First-principles data

Crystal & Symmetry & Theory & net spin moment [μ_B/atom] \\
\hline
RhScBaO$_{6}$ & P$\bar{3}$1c, No. 163 & HSE06 hybrid DFT & 0.22 \\